First-principles data

Compound; Method; Remark; Dissociation energy at 0 K [eV]
gas-phase dissociation of the weakly bound complex InH3(PH3)⁻ into InH2(PH3) and H⁻; ωB97M-V//ωB97X-D3(BJ); not checked against measurements; 2.64
the gas-phase dissociation Si(NEtMe)(OMe)3⁺ → Si(NEtMe)(OMe)2 + OCH3⁺ (rearranged); ωB97M-V//ωB97X-D3(BJ); not checked against measurements; 4.86